Q: What does r²SCAN+rVV10 give for the reaction hexyne → C6H10(HO)* (in which the surface's Si-O bond parts, with what it took from the surface in brackets; hexyne = 3-hexyne) on amorphous SiO2 surface with an OH density of 4.1 nm⁻² (1.45 nm² cell) (remark: this method missed its lab check on barriers; one patch of a glass that a learned potential made; the slab has a lower form)?
A: The energy barrier with respect to the adsorbed state is 2.08 eV and the apparent barrier (transition state vs. separated reactants) is 1.21 eV.

Task: estimate the r²SCAN+rVV10 result for the reaction Si3H8(g) → SiH(SiH3)2* + H* (dissociative adsorption) at the two atoms of one dimer (bare Si and bare Si) on Si(001)-(2×1) with all other surface sites capped by H (2.36 nm² cell) (remark: this method missed its lab check on barriers).
Answer: activation energy with respect to the adsorbed reactant 0.25 eV, apparent activation energy (TS relative to the separated reactants) -0.35 eV, reverse activation energy 2.34 eV and Ea,overall (largest energy increase from any state to a later one) 0.25 eV

Q: What does HSE06-D3(BJ)//r²SCAN+rVV10 with a CCSD(T) cluster correction give for the etch step (*N)2(*NH)SiF + HCl(g) → (*N)2SiClF···*NH2 (HCl adding across the Si-N back bond (to *NH)) on OH/NH-terminated β-Si3N4(0001) (6.0 OH/nm², 6.0 NH/nm²) (1.50 nm² cell) (remark: r2SCAN+rVV10 missed its lab check on barriers; the surface is metastable, as it has a lower form)?
A: The reaction barrier measured from the adsorbed initial state is 1.22 eV, the E(TS) − E(separated reactants) is 1.00 eV, the reverse barrier height (from an intermediate state) is 0.33 eV and the overall activation barrier ΔE‡ (largest uphill difference between any state and a subsequent one) is 1.22 eV.

Task: estimate the rev-vdW-DF2//r²SCAN+rVV10 result for the reaction AsH3(g) → AsH2* + H* (dissociative adsorption; AsH2 goes to the Ge adatom and H to the Ge rest atom) at an adatom and the nearest rest atom (bare Ge and bare Ge) on clean Ge(111)-2×2 with adatoms (1.66 nm² cell) (remark: r2SCAN+rVV10 missed its lab check on barriers).
Answer: activation energy with respect to the adsorbed reactant 0.43 eV, apparent activation energy (TS relative to the separated reactants) 0.17 eV, reverse activation energy 0.97 eV and Ea,overall (largest energy increase from any state to a later one) 0.43 eV

Q: What does r²SCAN+rVV10 give for the reaction SiCl2(g) + Cl* → SiCl3* (insertion in a surface bond) at a surface Si atom on chlorine-passivated silicon (001) 2×1 surface with one buried Ge atom just under the reaction site (2.36 nm² cell) (remark: not checked against measurements)?
A: The activation energy with respect to the adsorbed reactant is 0.30 eV, the apparent activation energy (TS relative to the separated reactants) is 0.03 eV, the reverse activation energy is 1.70 eV and the Ea,overall (largest energy increase from any state to a later one) is 0.30 eV.

Q: What does r²SCAN+rVV10 give for the reaction O-H* + Hf(NMe2)4 → O-Hf(NMe2)3* + HNMe2 (first ligand exchange) on 4H-SiC(0001), with one OH on each top Si atom (0.98 nm² cell) (remark: this method missed its lab check on barriers; a barrierless path may exist; a lower path may exist; on the hexagonally stacked one of this polytype's two terraces)?
A: The activation energy with respect to the adsorbed reactant is 0.15 eV and the apparent activation energy (TS relative to the separated reactants) is -0.74 eV.

Q: What does rev-vdW-DF2//r²SCAN+rVV10 give for the reaction benzaldehyde → C7H5O* + H* (by C-H scission, with the H going to the surface's N) on clean (100) surface of TiN (1.16 nm² cell) (remark: r2SCAN+rVV10 missed its lab check on barriers)?
A: The energy barrier with respect to the adsorbed state is 1.93 eV and the apparent barrier (transition state vs. separated reactants) is 0.06 eV.

Task: estimate the r²SCAN+rVV10 result for the reaction O-H* + Sn(NMe2)4 → O-Sn(NMe2)3* + HNMe2 (first ligand exchange) on hydroxylated monoclinic HfO2(001) with 7.6×10¹⁴ cm⁻² bridging OH groups (1.06 nm² cell) (remark: this method missed its lab check on barriers; a barrierless path may exist; crowded by its periodic images).
Answer: activation energy with respect to the adsorbed reactant 0.01 eV, apparent activation energy (TS relative to the separated reactants) -2.13 eV and reverse activation energy from the adsorbed products 0.17 eV